Formula, Space group, Case, Method, Magnetic moment [μ_B/atom]
hexagonal AlC2Cr4Sn, No. 187, -, DFT (PBEsol), 0.12
tetragonal chromium nitride (CrN), No. 139, -2.4% biaxial strain in the (001) plane, DFT (PBEsol), 0.00